Simulation summary

Formula; Space group; System; Theory; Remark; Result
NaAgS; P4/nmm; -; r2SCAN; -; electron effective mass m* 0.18 m_0
tetragonal Ta3Cr; P4/mmm; -; r2SCAN; without LO-TO splitting; highest optical phonon frequency at Γ 259 cm⁻¹
hexagonal HfTiPd4Al2; P-6m2; -; BLYP; -; theoretical E_gap 0.00 eV
Mg2Ga; P4/nmm; on the lattice of Mg2Si; HSE06; -; theoretical E_gap 0.00 eV
orthorhombic Sc2HfS4; Cmmm; -; PBEsol; -; Debye temperature from elastic constants 412.7 K
cubic zinc peroxide; -; -4.5% biaxial strain parallel to (001), zero out-of-plane strain; PBEsol; -; "strain-induced change in total energy 51.82 meV atom⁻¹; mean biaxial stress (tension positive) -21.68 GPa"
Sr3OSe2; P-3m1; -; HSE06; -; theoretical E_gap 2.99 eV
cubic La2AgSi; Fm-3m; -; BLYP; -; formation energy from the elements -0.42 eV per atom